DFT results

According to DFT-LDA, a sheet of InS in P63/mmc (4 layers) has an electron affinity of 5.19 eV.

At the DFT (PBEsol) level, the (100) surface of Cd3SeTe2 in Imm2 (4.5 Å film) shows an electron affinity of 3.52 eV.

According to DFT (PBE), the (11-20) surface of GaScN2 in R3m (9.9 Å film) has an electron affinity of 2.53 eV.

At the r2SCAN meta-GGA level, a slab model of the (112̄0) surface of CdZnS₂ (thickness t ≈ 8 Å (ordered-cell indices)) shows an electron affinity of 3.71 eV.

According to DFT-LDA, the (100) surface of Ga3P2As in I-4m2 (7.7 Å film) has an electron affinity of 4.39 eV.

According to HSE06 hybrid DFT, cuprite copper(I) oxide(111) surface (5.0 Å thick film) has an electron affinity of 4.10 eV. In the lab, Cu2O (Pn-3m) shows an electron affinity of 3.1 eV (approximate value).

According to DFT-LDA, a two-dimensional (2D) nanosheet of Sb₄Se₃Te₃ (remark: doubtful) has an electron affinity of 4.31 eV.

At the DFT (PBEsol) level, La₂ScAlO₆(112̄0) surface in R3̄ (5.6 Å thick film) shows an electron affinity of 2.06 eV.